DFT results

1. cubic RbF (100) on cubic Ge (110), fit 3: r2SCAN+rVV10 with HSE06 band edges valence-band edge of the film above that of the substrate -4.56 eV, conduction-band edge of the film above that of the substrate 2.51 eV